DFT results

* monoclinic MnInBr2Cl (P21/m): r2SCAN+U+rVV10 exfoliation energy per unit area 13.3 meV/Å², layer exfoliation energy (ΔE_exf) 56 meV/atom, ionisation energy I of the free-standing layer 6.32 eV, monolayer electron affinity 3.12 eV
* (10-11)-oriented rhombohedral Sr5Al9 surface (R-3m), terminated by half a plane of Sr over Sr and Al: DFT (r2SCAN) Δz of surface Sr (positive away from the slab center) -0.30 Å
* triclinic Tl2GeSe3 (P-1), N-for-Se substitution, on the 2i (0.22, 0.97, 0.49) site: r2SCAN+rVV10 with HSE06 band edges (remark: further charges may be stable) number of unpaired spins in charge state 0 1, number of unpaired spins in charge state -1 0.00
* rhombohedral Mg3WO6 (R-3), H at an interstitial site: r2SCAN with HSE06 band edges zero-phonon line for hole capture in charge state 0 3.64 eV, lattice reorganization energy λ (h⁺ capture, initial q = 0) 1.12 eV, average phonon energy for hole capture in charge state 0 78 meV, lower bound on the HR factor for hole capture at charge 0 14.3, classical NMP hole-capture barrier (initial charge state 0) 1.41 eV, emission peak energy for radiative hole capture in charge state 0 2.51 eV
* trigonal SnB2O3F2 (P31m), Sn vacancy: r2SCAN+rVV10 with HSE06 band edges (remark: further charges may be stable) ZPL position for electron capture by a center of charge -1 4.65 eV, relaxation energy for electron capture in charge state -1 1.63 eV, mean phonon energy Eph for capture of an electron by the -1 charge state 109 meV, classical ΔEb for nonradiative electron capture at charge -1 1.40 eV, peak emission energy Eem for electron capture at charge -1 (if radiative) 3.02 eV, emission linewidth at 300 K for electron capture by the -1 charge state 1.01 eV
* bixbyite In2O3 (Ia-3), Zn on In's site next to Zr on In's site: hybrid DFT (HSE06) (remark: the host may rearrange around Zn_In(+1)) binding energy of the complex ((Zn_{In}–Zr_{In}) (q = +2) formed from Zn_{In} (q = +1) + Zr_{In} (q = +1), > 0 is attractive) -0.25 eV
* monoclinic SrZn2(AsO4)2 (P21/c), N-for-O substitution, 4e site at (0.28, 0.63, 0.0), most favorable growth conditions for the defect: r2SCAN with HSE06 band edges formation energy in the +1 charge state with the Fermi level at the valence band maximum 2.39 eV, formation energy in the 0 charge state with the Fermi level at the valence band maximum 3.62 eV, formation energy in the -1 charge state with the Fermi level at the valence band maximum 6.54 eV
* (0001)-oriented AlTi4N3 MAX phase surface, terminated by Al over Ti and, on the other side, terminated by Ti over N: DFT (r2SCAN) mean surface energy γ 2.47 J/m², mean tensile surface stress averaged over in-plane directions 1.7 N/m
* K3Ag3As2 (R-3m), self-trapped hole: r2SCAN+rVV10 (remark: no self-trapped carrier was found) polaron binding energy 0.00 eV
* lisiguangite (BiCuPtS3), (100) face, terminated by Bi over Cu, 3 S, Bi, 2 Pt, Cu and 3 S: DFT (r2SCAN) energy separation of unfilled surface states below the conduction-band bottom 0.20 eV, mean of the two principal surface stresses (tension positive) 0.2 N/m
* tetragonal HfGeO4 (I41/a), Ge antisite on the Hf site: hybrid DFT (HSE06) (+4/+2) transition level above the valence band 0.96 eV, (+4/+2) transition level below the conduction band 5.28 eV, (+2/0) transition level above the valence band 0.99 eV, (+2/0) transition level below the conduction band 5.25 eV, (0/-2) transition level above the valence band 3.72 eV, (0/-2) transition level below the conduction band 2.53 eV
* orthorhombic MgHg2Te3 (Cmc21), Hg vacancy, under the most favorable growth conditions for the defect: r2SCAN+rVV10 with HSE06 band edges defect formation energy E^f for a mid-gap Fermi level 1.17 eV
* Ga4TiO8 (C2/m), interstitial O, in the growth that favours it most: r2SCAN with HSE06 band edges formation energy in the -2 charge state with the Fermi level at the valence band maximum 7.68 eV
* tetragonal AgInGeTe4 (I-4), Pr-for-Ag substitution: r2SCAN+rVV10 with HSE06 band edges (remark: further charges may be stable) emission linewidth at 300 K for hole capture by the +1 charge state 0.31 eV
* (111)-oriented Heusler Pd2MnGe surface, terminated by half a plane of Ge over Pd: DFT (r2SCAN) γ_surf 1.30 J/m²
* ZnTa2O6 (Pbcn), (010) surface, ending in 2 O over Ta, from the bulk band edges: DFT (r2SCAN) CBM depth below vacuum 4.80 eV
* Bi4Ta2O11 (P-1), Ta on Bi's site, site 2i at 0.25 0.87 0.02: r2SCAN with HSE06 band edges (remark: further charges may be stable) emission linewidth at 300 K for hole capture by the +1 charge state 0.58 eV
* monoclinic K6Si2O7 (P21/c), Si vacancy: r2SCAN with HSE06 band edges number of unpaired spins in charge state +2 0.00, number of unpaired spins in charge state +1 1, number of unpaired spins in charge state 0 0.00, number of unpaired spins in charge state -1 1, number of unpaired spins in charge state -2 0.00, number of unpaired spins in charge state -3 1
* (001)-oriented monoclinic Ag2In2Se3S surface (C2), terminated by Ag over Se, from the bulk band edges: r2SCAN+rVV10 ionization potential 5.65 eV
* 2H-SiC, Ti-for-Si substitution, under the most favorable growth conditions for the defect: r2SCAN with HSE06 band edges formation energy in the 0 charge state with the Fermi level at the valence band maximum 2.31 eV, formation energy in the -1 charge state with the Fermi level at the valence band maximum 5.40 eV, formation energy in the -2 charge state with the Fermi level at the valence band maximum 9.21 eV
* (10-11)-oriented rhombohedral Ag3CuO2 surface (R-3m), terminated by half a plane of Ag over O, from the bulk band edges: hybrid DFT (HSE06) ionization potential 6.22 eV
* Ba3AlAs3 (Cmce), (001) surface, ending in Ba over 2 Ba, from the bulk band edges: r2SCAN+rVV10 ionization potential 3.00 eV
* monoclinic Y2SiO5 (P21/c), P-for-Si substitution, under the most favorable growth conditions for the defect: r2SCAN with HSE06 band edges (remark: further charges may be stable) formation energy in the +1 charge state with the Fermi level at the valence band maximum -3.71 eV, formation energy in the -1 charge state with the Fermi level at the valence band maximum 6.41 eV
* YSi0.25Co0.75 (Cmcm), random alloy: DFT (r2SCAN) heat of formation -0.28 eV/atom